Computed values

Compound	Method	Remark	Static dielectric constant	Electronic dielectric constant
amorphous HfAl2O5	r²SCAN on r²SCAN+rVV10 cells	a learned potential made the glass	13.56	3.38